DFT results

ωB97X-D3(BJ) run on entrance-channel complex of the gas-phase CuCl + CH₃CH₂I → Cu(C₂H₅)ClI oxidative addition, singlet finished: C-I distance (bond that the reaction breaks) = 2.14 Å, C-I Mayer bond order (bond that the reaction breaks) = 0.99, Cu-C distance (bond that the reaction forms) = 3.38 Å, Cu-C Mayer bond order (bond that the reaction forms) = 0.00, Cu-I distance (bond that the reaction forms) = 2.45 Å, Cu-I Mayer bond order (bond that the reaction forms) = 0.65
a collision-limit estimate on r2SCAN-D4//PBE0-D3(BJ) run on gas-phase reaction SiCl2(PH3) → SiCl2 + PH3 (remark: not checked against measurements; at the collision or kT/h limit) finished: log10 of an upper bound on the high-pressure rate constant in s⁻¹ (400 °C) = 13.1
DFT (PBEsol) run on a (001) superlattice of perovskite SrTiO3 and CaTiO3, 1 and 1 cation planes in turn, stress-free, space group Pmc21, pseudocubic axes a ≤ b (remark: not checked against measurements) finished: lattice constant a = 3.861 Å, lattice constant b = 3.861 Å, lattice constant c = 3.840 Å, volume per formula unit = 57.24 Å³, mean bond angle at the anions that join octahedra = 160.2 degrees, largest deviation of a cell angle from 90° = 0.3 degrees
CCSD(T)//ωB97X-D3(BJ) run on insertion reaction RhCl(CO)₂ + SiF₂ → Rh(SiClF₂)(CO)₂ in the gas phase (remark: the same calculation in ωB97M-V missed its lab check on transition metals' reaction enthalpies) finished: reaction enthalpy at 298 K = -227.8 kJ/mol
PBE0-D3(BJ)//ωB97X-D3(BJ) run on gas-phase dissociative electron attachment e⁻ + ZnMeI → ZnMe + I⁻ (remark: not checked against measurements) finished: thermochemical threshold energy at 0 K = 0.49 eV
DD-r2SCAN run on ordered Hf₀.₅Zr₀.₅O₂ (space group Pc), Ta_{Hf} center, an ordered alloy, in its lowest form at each charge (remark: not checked against measurements) finished: transition level above valence band (+1/0) = 5.02 eV, pressure coefficient of the transition level's height above the valence band (+1/0) = 14 meV/GPa, pressure coefficient of the transition level's depth below the conduction band (+1/0) = 0 meV/GPa
RPBE on rescaled r2SCAN geometries run on elemental tantalum (Ta) (space group Im3̄m), freestanding 0.79-nm-diameter nanowire oriented along the [100] direction, 9 atoms per repeat (remark: this method missed its lab check on elements' work functions) finished: work function = 3.82 eV
ωB97M-V/C-PCM//B3LYP-D4 run on aqueous-phase Si–N bond breaking by H₃PO₄ in silicon nitride modeled by the Si(NH₂)₂F-NHSiH₃ cluster, no further explicit waters, etchant at 1 mol/L, an alternative to the lowest path found, associative path (remark: this method missed its lab check; ωB97M-V's Si-N barriers are far below those from measured etch rates) finished: Gibbs energy barrier at 25 °C (largest rise from the reactants or any minimum reached first) = 56.8 kJ/mol
HSE06 on r2SCAN geometries run on amorphous oxide of In and Zn in the atomic ratio 1:3, O atom (bonded to 3 In and 1 Zn at 1.98 to 2.19 Å), defect-free, quenched sample 2 (remark: such values missed their lab check; a learned potential made the glass) finished: quadrupole coupling C_Q of ¹⁷O = -1.54 MHz
rev-vdW-DF2 run on Mo(N(CH3)2)3 adsorbed on Mo(110) (remark: this method missed its lab check) finished: formation energy (against Mo(s), CH4(g), NH3(g) and H2(g)) = 3.10 eV
ωB97M-V//ωB97X-D3(BJ) run on gaseous SbClBr⁻, triplet, anion of: bromochloroantimony (remark: a ground state's spin is unsure) finished: electronic energy of the singlet relative to the triplet = -0.05 eV
HSE06 on r2SCAN geometries run on ZnS (space group F-43m), intrinsic stacking fault on (111), under 3% tensile strain along the plane's normal, counting the work against that constant stress, repeated every 45 Å (remark: not checked against measurements; a shift away from the gap comes only from the repetition) finished: calculated band gap narrowing = -0.003 eV, valence band edge relative to the perfect crystal's = 0.004 eV, conduction band edge relative to the perfect crystal's = 0.008 eV